LDA on r2SCAN+rVV10 geometries run on free-standing (001) slab of monoclinic (P21/c) HfO2 with 6 cation layers, 2×1 cell, bare, doped with 1 Ce for Hf per 53 Å² cell, dopants in the middle layers (remark: not checked against measurements) finished: solution energy per Ce, taking up fluorite CeO2 and giving off monoclinic HfO2 = 0.853 eV per Ce, absolute change in vacuum-level offset upon doping = 0.01 eV